First-principles data

ωB97X-D3(BJ) run on gaseous MoOF4⁺, doublet, cation of: tetrafluorooxomolybdenum finished: lowest Hirshfeld spin population among the fluorine atoms = 0.00, maximum Hirshfeld Nα − Nβ on one F atom = 0.99
ωB97X-D3(BJ) run on gaseous WEtF5⁺, doublet, cation of: ethylpentafluorotungsten finished: lowest Hirshfeld spin population among the fluorine atoms = 0.01, maximum Hirshfeld Nα − Nβ on one F atom = 0.05
ωB97X-D3(BJ) run on gaseous WSF4⁺, doublet, cation of: tetrafluorosulfidotungsten finished: lowest Hirshfeld spin population among the fluorine atoms = -0.01, maximum Hirshfeld Nα − Nβ on one F atom = 0.05
ωB97X-D3(BJ) run on gaseous WPhF5⁻, doublet, anion of: pentafluoro(phenyl)tungsten finished: lowest Hirshfeld spin population among the fluorine atoms = 0.00, maximum Hirshfeld Nα − Nβ on one F atom = 0.07
ωB97X-D3(BJ) run on gaseous Si(SiMe3)F3⁻, doublet, anion of: trifluoro(trimethylsilyl)silane (remark: the ion is at best metastable) finished: lowest Hirshfeld spin population among the fluorine atoms = 0.02, maximum Hirshfeld Nα − Nβ on one F atom = 0.08
ωB97X-D3(BJ) run on gaseous TeOF4⁺, doublet, cation of: tetrafluorooxotellurium finished: lowest Hirshfeld spin population among the fluorine atoms = 0.00, maximum Hirshfeld Nα − Nβ on one F atom = 0.01
ωB97X-D3(BJ) run on gaseous Si(nBu)F3⁻, doublet, anion of: butyltrifluorosilane (remark: the ion is at best metastable) finished: lowest Hirshfeld spin population among the fluorine atoms = 0.03, maximum Hirshfeld Nα − Nβ on one F atom = 0.10
ωB97X-D3(BJ) run on gaseous TaH2F3⁻, doublet, anion of: trifluorodihydridotantalum finished: lowest Hirshfeld spin population among the fluorine atoms = 0.01, maximum Hirshfeld Nα − Nβ on one F atom = 0.02
ωB97X-D3(BJ) run on gaseous IrOF3⁻, quartet, anion of: trifluorooxoiridium (remark: a ground state's spin is unsure) finished: lowest Hirshfeld spin population among the fluorine atoms = 0.09, maximum Hirshfeld Nα − Nβ on one F atom = 0.12
ωB97X-D3(BJ) run on gaseous SiCpF3⁻, doublet, anion of: (cyclopentadienyl)trifluorosilane (remark: the ion is at best metastable) finished: lowest Hirshfeld spin population among the fluorine atoms = 0.02, maximum Hirshfeld Nα − Nβ on one F atom = 0.10
ωB97X-D3(BJ) run on gaseous WEtF5⁻, doublet, anion of: ethylpentafluorotungsten finished: lowest Hirshfeld spin population among the fluorine atoms = 0.00, maximum Hirshfeld Nα − Nβ on one F atom = 0.06
ωB97X-D3(BJ) run on gaseous SiEtF3⁻, doublet, anion of: ethyltrifluorosilane (remark: the ion is at best metastable) finished: lowest Hirshfeld spin population among the fluorine atoms = 0.03, maximum Hirshfeld Nα − Nβ on one F atom = 0.10
ωB97X-D3(BJ) run on gaseous TiHF3⁻, doublet, anion of: trifluorohydridotitanium finished: lowest Hirshfeld spin population among the fluorine atoms = 0.01, maximum Hirshfeld Nα − Nβ on one F atom = 0.04
ωB97X-D3(BJ) run on gaseous MoMeF3⁺, doublet, cation of: trifluoro(methyl)molybdenum finished: lowest Hirshfeld spin population among the fluorine atoms = 0.01, maximum Hirshfeld Nα − Nβ on one F atom = 0.06
ωB97X-D3(BJ) run on gaseous [(ZnF2)2]⁻, doublet, rearranged, anion of: zinc difluoride dimer finished: lowest Hirshfeld spin population among the fluorine atoms = 0.00, maximum Hirshfeld Nα − Nβ on one F atom = 0.03